Computed values

r2SCAN run on Ni2IrPt2 [R-3m] finished: logarithmic volume derivative of the magnetic moment = 0.64, bulk modulus (K) = 257 GPa
r2SCAN run on TiCoPtZn [F-43m, cubic] finished: logarithmic volume derivative of the magnetic moment = 0.97, bulk modulus (K) = 184 GPa